Calculated properties

Q: What does PET-OMat-S (machine-learned potential) give for neutral rhodium on the titanium site (Rh_Ti) in Ti₂NbRh₃ (P4/mmm) (24-atom supercell, referenced to the pure elements)?
A: The E_form is 0.9 eV.

Task: estimate the DFT-HSE06 result for CsCaN₃O₆ (R3).
Answer: computed largest spacing between adjacent energy levels near the Fermi level 4.780 eV and computed E_gap (HOMO-LUMO) 4.780 eV

Q: What does DFT-r2SCAN give for a (001) slab of IrPt (I4₁/amd) (film thickness 15.5 Å)?
A: The average DOS within approximately ±0.2 eV of the Fermi level is 1.187 states/eV per atom.

Q: What does DFT-r2SCAN give for a (001) slab of FeCo₄Ni₈ (C2/m) (film thickness 10.1 Å)?
A: The workfunction is 4.3 eV.

Q: What does DFT-PBEsol give for a (110) slab of Ba₂PoMnO₆ (Fm3̄m) (film thickness 5.8 Å) (remark: not the ground state)?
A: The electron affinity (EA) is 3.3 eV.

Q: What does DFT-r2SCAN give for a (112̄0) slab of NbAu₂Ag (R3m) (film thickness 8.7 Å)?
A: The workfunction is 4.4 eV.

Task: estimate the r²SCAN+SOC result for neutral gallium on the calcium site (Ga_Ca) in Ca₂ZnGa₇ (P4̄m2) (30-atom supercell, referenced to the pure elements) (remark: doubtful: it includes the strain energy of another functional's geometry).
Answer: E_form 2.9 eV

Task: estimate the LAK result for Rh₃NiZn₄ (P4/mmm).
Answer: average DOS within approximately ±0.4 eV of the Fermi level 0.590 states/eV per atom

Q: What does DFT-PBEsol give for a scandium atom occupying a hafnium lattice site (Sc_Hf) in ordered HfGa₀.₅Al₁.₅ (R3̄m) (sublattice concentration 1/8)?
A: The average DOS within approximately ±0.4 eV of the Fermi level is 0.367 states/eV per atom.

Task: estimate the DFT-r2SCAN result for a neutral vacancy on the gold sublattice (V_Au) in BaAu₂AgGa (I4̄m2) (25 atoms/cell).
Answer: mean outward relaxation of the nearest neighbours around the defect -0.159 Å and largest atomic shift in the host crystal 0.798 Å

Task: estimate the GAM result for Hf substituting for Ti in Ti3Zn3N (Fd-3m) (1 in 12) (remark: doubtful: it includes the strain energy of another functional's geometry).
Answer: substitution energy 0.0 eV

Task: estimate the DFT-PBEsol result for Hf₂FeCo₆ (C2/m).
Answer: mean atomic volume 12 Å³/atom

Task: estimate the DFT-HSE06 result for a neutral vacancy on the indium sublattice (V_In) in RbTl₂InBr₄ (P2/m) (32 atoms/cell).
Answer: computed largest spacing between adjacent energy levels near the Fermi level 1.682 eV and computed E_gap (HOMO-LUMO) 0.000 eV

Task: estimate the DFT (LDA) result for Ge substituting for Se in 1T-SnSe2 (P-3m1) (1 in 18) (remark: doubtful: it relaxed to a cell whose proportions differ from the given one's by over 8%).
Answer: substitution energy 1.1 eV

Q: What does HISS give for a sulfur atom occupying an oxygen lattice site (S_O) in KScO₂ (P6₃/mmc) (sublattice concentration 1/16)?
A: The computed largest spacing between adjacent energy levels near the Fermi level is 5.366 eV and the computed E_gap (HOMO-LUMO) is 5.366 eV.

Q: What does optB86b-vdW give for a (100) slab of SnTe₅ (P2/m) (film thickness 5.5 Å)?
A: The IP is 5.7 eV.